Calculated properties

r2SCAN+rVV10 gives Na5AtBr4 (space group C2/m, no. 12) a CBM effective mass of 0.30 mₑ.
r²SCAN gives Ti3V3Au2 (space group R32) a maximum spin moment within an atomic sphere of 1.48 μ_B.
r²SCAN gives IrGaGe2 (space group Cmcm, no. 63) a modulus of the germanium nuclear quadrupole coupling e²Qq/h of 25.0 MHz and a highest-frequency Ge NQR line of 4.10 MHz.
r2SCAN+rVV10 gives KTmCl4 (space group C2/c, no. 15) a valence-band separation E_v1 − E_v2 of 0.00 eV.